Calculated properties

Formula, System, Functional, Remark, "Initial mean ICOHP of intact Mo–Mo backbonds, surface Mo later bonded to 1 added Cl [eV]", "⟨ICOHP⟩ of intact Mo–Mo backbonds, after modification, surface Mo with 1 added Cl [eV]"
"Cl-covered Mo(100) at a coverage of 2.5 Cl atoms/nm², starting from the clean surface", 0.79 nm² cell, r²SCAN+rVV10, from a provisional projection; r2SCAN+rVV10's magnetism here may be an artefact, -2.18, -1.93